Simulation summary

PBEsol gives the (11-20) ScInO3 surface (R3c) (10.9-Å-thick slab) (remark: doubtful: it includes the strain energy of another functional's geometry) a surface energy of 1.4 J/m2.

revPBE predicts that the (100) t-ZrO2 surface (7.2-Å-thick slab) has a surface energy of 0.8 J/m2. In experiments on ZrO2 (tetragonal, P42/nmc), the mean surface energy is 0.9 J/m² (nanostructure, surface enthalpy, nanocrystalline samples, area from XRD crystallite size, oxide melt solution calorimetry).

MACE-MPA-0 (machine-learned potential) gives the (010) Al6As2PSb3 surface (Cm) (18.7-Å-thick slab) a surface energy of 0.5 J/m2.

WC gives the (11-20) ZnMg3O4 surface (P3m1) (6.6-Å-thick slab) (remark: doubtful: it includes the strain energy of another functional's geometry) a surface energy of 1.4 J/m2.

Stillinger-Weber (force field) gives the (110) zinc-blende HgS surface (22.9-Å-thick slab) a surface energy of 0.7 J/m2.

PBE+D3 predicts that the (100) BiLaOSe2 surface (P4/nmm) (4.1-Å-thick slab) (remark: doubtful: it includes the strain energy of another functional's geometry) has a surface energy of 0.5 J/m2.

LDA gives the (010) WNb surface (Cmmm) (11.2-Å-thick slab) a surface energy of 3.0 J/m2.

SCAN predicts that the (010) surface of Ge4Si3C (Cm) (7.5 Å film) (remark: doubtful: it includes the strain energy of another functional's geometry) has a surface energy of 1.0 J/m2.

PBE predicts that the (110) CsCl-type AlIr surface (12.7-Å-thick slab) (remark: doubtful: it includes the strain energy of another functional's geometry) has a surface energy of 1.7 J/m2.

PET-OMat-S (machine-learned potential) gives the (110) NiVSi surface (F-43m) (9.7-Å-thick slab) a surface energy of 2.0 J/m2.

PET-MAD-S 1.6 (machine-learned potential) predicts that the (110) zinc-blende BiGa surface (4.6-Å-thick slab) has a surface energy of 0.3 J/m2.

PBEsol predicts that the (100) surface of W2Ga5 (P4/mbm) (13.6 Å film) has a surface energy of 1.7 J/m2.

PBEsol gives the (11-20) surface of PbCdSe2 (R-3m) (8.3 Å film) a surface energy of 0.4 J/m2.

WC gives the (110) surface of Heusler ScCu2In (Fm-3m) (6.8 Å film) (remark: doubtful: it includes the strain energy of another functional's geometry) a surface energy of 1.6 J/m2.

PBE predicts that the (010) SnGeSb2Te5 surface (Cm) (6.1-Å-thick slab) (remark: doubtful: it includes the strain energy of another functional's geometry) has a surface energy of 0.1 J/m2.

PBE gives the (11-20) SnPbSTe surface (R3m) (8.6-Å-thick slab) (remark: doubtful: it includes the strain energy of another functional's geometry) a surface energy of 0.2 J/m2.

PBE predicts that the (001) surface of TiGeSi (C2/c) (8.6 Å film) (remark: doubtful: it includes the strain energy of another functional's geometry) has a surface energy of 1.6 J/m2.

WC gives the (100) Nb2AsP surface (Imm2) (5.1-Å-thick slab) (remark: doubtful: it includes the strain energy of another functional's geometry) a surface energy of 2.7 J/m2.

vdW-DF-cx gives the (001) CdCs2F4 surface (I4/mmm) (7.4-Å-thick slab) (remark: doubtful: it includes the strain energy of another functional's geometry) a surface energy of 0.2 J/m2.

PBE predicts that the (111) Co surface (Fm-3m) (18.3-Å-thick slab) has a surface energy of 2.1 J/m2. In experiments on Co (Fm-3m), the mean surface energy is 1.95 J/m² (solid at melting point).

PBEsol gives the (0001) Ga3Pt2 surface (P-3m1) (15.6-Å-thick slab) a surface energy of 1.2 J/m2.

PBE predicts that the (0001) surface of GaAlO3 (R-3) (8.8 Å film) (remark: doubtful: it includes the strain energy of another functional's geometry) has a surface energy of 1.1 J/m2.

PBE predicts that the (001) surface of ZrSi2 (Cmcm) (5.5 Å film) has a surface energy of 1.6 J/m2.

LDA gives the (11-20) PtSrAs surface (P63/mmc) (6.3-Å-thick slab) a surface energy of 1.2 J/m2.

LDA predicts that the (11-20) surface of PbGe2C (P-6m2) (5.9 Å film) (remark: doubtful: it includes the strain energy of another functional's geometry) has a surface energy of 0.7 J/m2.

MACE-MPA-0 (machine-learned potential) gives the (10-10) surface of Pd3CuSn4 (P-3m1) (7.1 Å film) a surface energy of 0.7 J/m2.

PBE gives the (11-20) surface of FeNiTe2 (P-3m1) (3.9 Å film) (remark: doubtful: it includes the strain energy of another functional's geometry) a surface energy of 0.2 J/m2.

PBE predicts that the (110) MgAgAs-type PbAuY surface (9.5-Å-thick slab) (remark: doubtful: it includes the strain energy of another functional's geometry) has a surface energy of 1.1 J/m2.

PBE+D3 gives the (010) surface of Cu3Al (P21/m) (6.7 Å film) (remark: doubtful: it includes the strain energy of another functional's geometry) a surface energy of 2.1 J/m2.

EAM (force field) predicts that the (10-11) surface of Au4Ag (R-3m) (7.4 Å film) has a surface energy of 1.1 J/m2.

LDA predicts that the (11-20) surface of Ga3PAs2 (P3m1) (5.9 Å film) has a surface energy of 0.9 J/m2.

PET-OMat-S (machine-learned potential) gives the (001) rock-salt PbSe surface (Fm-3m) (18.5-Å-thick slab) a surface energy of 0.1 J/m2.